Computed values

When Pd<sub>4</sub>Sb<sub>3</sub>Te<sub>5</sub> (R3) is calculated with r²SCAN+rVV10, the shear modulus is 33 GPa and the elastic modulus is 89 GPa.

When LiBaLuS3 (C2/m) is calculated with r²SCAN, the shear modulus is 36 GPa and the elastic modulus is 89 GPa.

When brezinaite (Cr<sub>3</sub>S<sub>4</sub>) is calculated with r²SCAN, the shear modulus is 45 GPa and the elastic modulus is 112 GPa.

When Sc<sub>6</sub>GeS<sub>3</sub> (P2<sub>1</sub>/m) is calculated with r²SCAN, the shear modulus is 45 GPa and the elastic modulus is 116 GPa.

We ran r²SCAN+rVV10 on CsSn4S8 (R-3m) and found that its shear modulus is 11 GPa and its elastic modulus is 28 GPa.

We ran r²SCAN on Y<sub>4</sub>CaO<sub>6</sub> (Cmcm) and found that its shear modulus is 51 GPa and its elastic modulus is 137 GPa.

When LiLa3Te4 (I4/mmm) is calculated with r²SCAN+rVV10, the shear modulus is 26 GPa and the elastic modulus is 66 GPa.

When RhZrP (Pnma) is calculated with r²SCAN, the shear modulus is 109 GPa and the elastic modulus is 278 GPa.